Computed values

Task: estimate the r²SCAN with HSE06 band edges result for a Mg vacancy defect (VMg) in MgGeTeO$_6$ (P$\bar{3}$1c) (chemical potentials set by the host's decomposition products).
Answer: defect formation energy ΔH$_D$,q (q = +3, E$_F$ = E$_V$) 3.35 eV

Q: What does r²SCAN+U shifted to the HSE06 gap give for V$_3$ZnO$_8$ (Cm)?
A: The direct absorption coefficient at 589 nm is 20 per μm.

Task: estimate the r2SCAN result for Sc$_2$H$_3$P$_3$O$_9$ (P6$_3$/m) (temperature: 300 K).
Answer: median lifetime of heat-carrying phonons along the direction of lowest thermal conductivity 8.4 ps

Task: estimate the r2SCAN result for Co$_2$Rb$_5$O$_4$ (P$\bar{1}$).
Answer: average net Bader charge per Rb atom 0.79 e, average net Bader charge per Co atom 0.64 e and average net Bader charge per O atom -1.31 e

Q: What does r2SCAN give for Ba2Pd4PtSn3 (P-4m2)?
A: The V$_{zz}$(Pt) is 1.88 ×10²¹ V/m² and the η$_Q$(Pt) is 0.00.

Q: What does r2SCAN give for Ti3Cu2Au (P4mm)?
A: The V$_{zz}$(Au) is -9.64 ×10²¹ V/m², the η$_Q$(Au) is 0.00, the abs(C$_Q$) for Au is 128 MHz and the highest Au NQR frequency is 63.8 MHz.

Q: What does r²SCAN shifted to the HSE06 gap give for PuLa$_2$Rb$_3$O$_6$ (C2/m)?
A: The photon energy at which the direct absorption coefficient reaches 10 μm⁻¹ is 5.77 eV.

Task: estimate the r²SCAN with HSE06 band edges result for a Ge-on-Mg antisite (GeMg) in melilite-type MgBa$_2$Ge$_2$O$_7$ (at the defect's most favorable μ limit) (remark: further charges may be stable).
Answer: formation energy ΔE$_f$ with the Fermi level at the center of the bandgap -0.72 eV

Task: estimate the r²SCAN with HSE06 band edges result for a Nb dopant on a Ti site (NbTi) in Ti$_4$BaO$_9$ (Pmmn) (4e site (0.25, 0.54, 0.69)).
Answer: (+1/−1) level relative to the valence band maximum 4.03 eV and (+1/−1) level's depth below the conduction band minimum 0.41 eV

Q: What does HSE06 + SOC give for hole transport in Sc$_2$Ca$_2$Si$_2$O (I4/mmm)?
A: The 600 K Seebeck coefficient when doped to 1e+18 carriers per cubic centimeter is 5 uV/K, the 600 K Seebeck coefficient when doped to 1e+19 carriers per cubic centimeter is 8 uV/K, the 600 K Seebeck coefficient when doped to 1e+20 carriers per cubic centimeter is 38 uV/K and the 600 K Seebeck coefficient when doped to 1e+21 carriers per cubic centimeter is 34 uV/K.

Task: estimate the r²SCAN + SOC result for Mn$_2$Zr (R$\bar{3}$m).
Answer: MAE density -1.27 MJ/m³ and magnetocrystalline anisotropy (MCA) -0.20 meV per magnetic atom

Task: estimate the HSE06 result for a H interstitial defect (H$_{\mathrm{i}}$) in hexagonal-diamond Ge.
Answer: (+1/−1) level relative to the valence band maximum 0.16 eV and (+1/−1) level's depth below the conduction band minimum 0.23 eV

Task: estimate the r²SCAN with HSE06's opening result for the NaO_x-layered amorphous SiO$_2$/largely crystalline HfO$_2$ stack (remark: a learned potential made the glass).
Answer: calculated band gap E$_g$ of the slab 4.450 eV

Task: estimate the result of a dielectric-dependent hybrid + SOC for the LaLuO$_3$/Ba$_x$Pb$_{1-x}$ZrO$_3$ (x = 0.5) heterojunction on Ba$_{0.5}$Pb$_{0.5}$ZrO$_3$(001) (remark: the hole barrier from the first layer into the second missed its lab check).
Answer: valence band step from the second layer to the first layer -0.268 eV

Task: estimate the r2SCAN result for Ta2Co2Pd (P4/mbm).
Answer: ΔE (lowest non-altermagnetic order minus lowest altermagnetic order) 2.8 meV per magnetic atom

Q: What does r²SCAN+rVV10 give for I41md TaAs(001) on Fm-3m NdTe(100) (remark: the work of separation and contact potential missed their lab checks)?
A: The work of separation (WoS) is 1.18 J m⁻² and the Φ(film) − Φ(substrate) is 1.20 eV.